DFT results

We ran DFT (PBEsol) on triclinic InCrBF₆ in P1 and found that its largest atomic spin magnetic moment is 3.066 μB. We ran HSE06+D3(BJ) on a sheet of TaFeTe2 in P3m1 (1 layer) (remark: doubtful: the cells may be in different spin or electronic states, so their differences needn't come from the stated change) and found that its largest atomic spin magnetic moment is 2.213 μB.